| Crystal | System | Theory | Remark | E_t − E_v (-2/-3), Si0.75Ge0.25 [eV] |
|---|---|---|---|---|
| silicon vacancy (V_Si) near the interface of SiO2 with (110)-oriented Si0.75Ge0.25 coherently strained to silicon | Si0.75Ge0.25 side of interface 1, d = 8.7 Å, NN = 3 Ge + 1 Si | TASK | one site in one model; one charge is only metastable; the same calculation in HSE06 missed its lab check | 1.11 |